Simulation summary

[r²SCAN+rVV10] C15 NdPt2(111) with a hexagonal ZrNi3(0001) overlayer: interface separation energy = 3.64 J/m^2, minimum interfacial distance = 2.56 Å, contact potential difference = 0.62 eV
[r²SCAN+rVV10] cubic Y3Al5O12(100) with a cubic MgAu(100) overlayer (remark: this method failed a lab check: work of separation): interface separation energy = 1.51 J/m^2
[r²SCAN+rVV10] tetragonal BaAl2Te4(100) with a monoclinic ZrO2(110) overlayer: interface separation energy = 0.39 J/m^2, minimum interfacial distance = 3.09 Å, interface dipole potential step ΔV = 0.41 eV
[r²SCAN+rVV10] R-3m GeSb2Te4(0001) on P4/nmm BiOF(001): interface separation energy = 0.31 J/m^2, minimum interfacial distance = 3.41 Å, interface dipole potential step ΔV = -0.09 eV
[r²SCAN+rVV10] trigonal SrSb2O6(11-20) with a rhombohedral MoS2(0001) overlayer: interface separation energy = 0.33 J/m^2, minimum interfacial distance = 2.99 Å, interface dipole potential step ΔV = -0.05 eV
[r²SCAN+rVV10] tetragonal AlInP2(100) [zincblende (110)] with a C40 NbGe2(10-10) overlayer (remark: this method failed a lab check: work of separation): interface separation energy = 1.44 J/m^2
[r²SCAN+rVV10] P213 CoSi(100) on I4/mmm Ba2HfS4(001) (remark: this method failed a lab check: work of separation): interface separation energy = 0.99 J/m^2
[r²SCAN+rVV10] cubic BaF2(111) with a hexagonal Zr5Al3C(0001) overlayer (remark: this method failed a lab check: work of separation): interface separation energy = 0.89 J/m^2
[r²SCAN+rVV10] orthorhombic TiSi(110) with a fcc Cu(100) overlayer: interface separation energy = 3.02 J/m^2, minimum interfacial distance = 2.31 Å, contact potential difference = 0.49 eV
[r²SCAN+rVV10] trigonal Tm2O2S(0001) with a SiO2(101) (P41212) overlayer: interface separation energy = 2.30 J/m^2, minimum interfacial distance = 1.62 Å, interface dipole potential step ΔV = 2.54 eV
[r²SCAN+rVV10] TiO2(101) (I41/amd) with an orthorhombic BaGeO3(001) overlayer: interface separation energy = 0.80 J/m^2, minimum interfacial distance = 1.93 Å, interface dipole potential step ΔV = -1.84 eV
[r²SCAN+rVV10] cubic ScSe(100) with a NaCl-type ThGe(100) overlayer: interface separation energy = 1.00 J/m^2, minimum interfacial distance = 2.73 Å, contact potential difference = 0.79 eV
[r²SCAN+rVV10] F-43m AlAs(100) on Fm-3m NiO(100): interface separation energy = 1.47 J/m^2, minimum interfacial distance = 1.80 Å, interface dipole potential step ΔV = 1.54 eV
[r²SCAN+rVV10] monoclinic Nb2O5(001) with a trigonal Se(10-10) overlayer: interface separation energy = 0.29 J/m^2, minimum interfacial distance = 2.78 Å, interface dipole potential step ΔV = -0.45 eV
[r²SCAN+rVV10] tetragonal AlInAs2(100) [zincblende (110)] with a cubic CuI(110) overlayer, lattice match 3: interface separation work (W_sep) = 0.60 J/m^2, minimum distance across the interface = 2.27 Å, interfacial dipole shift = 0.27 eV
[r²SCAN+rVV10] Fd-3m Pd13Te3(110) on F-43m CdSe(110) (remark: this method failed a lab check: work of separation): interface separation energy = 1.27 J/m^2